DFT results

Ta4 Ti1 W5 in P4/mmm, tetragonal was studied in PET-MAD-S 1.6 (machine-learned potential), where its bulk elastic modulus equals 191 GPa.
Within PBEsol, Ni4 Ru1(110) surface in I4/m, tetragonal (11.9-Å-thick slab) is found to have an E_surf of 2.8 J/m^2.
A neutral Pd vacancy in MgPd4Zn2Ga in P4/mmm (32-atom cell) was studied in r2SCAN, where its mean radial shift ⟨Δr⟩ of the defect's first neighbours (negative if inward) equals -0.031 angstrom and its maximum change in position of a host atom equals 0.091 angstrom.
As1 In5 Sb4(010) surface in Cm, monoclinic (6.8-Å-thick slab) was studied in MACE-MPA-0+D3(BJ) (machine-learned potential), where its E_surf equals 0.6 J/m^2.